An O atom (bonded to 3 In and 1 Zn; to 3 In without the defect; 3.46 Å from the defect) at an O vacancy (charge 0; the missing O was bonded to 2 In and 1 Ga; nearest metals Ga at 1.8 Å, In at 1.8 Å, In at 2.7 Å, Ga at 2.9 Å and Zn at 3.3 Å) in a-InGaZnO4 (low density, 5.53 g/cc) was studied in LAK on r2SCAN geometries (remark: such values missed their lab check; a learned potential made the glass), where its quadrupole coupling C_Q of ¹⁷O equals 1.66 MHz.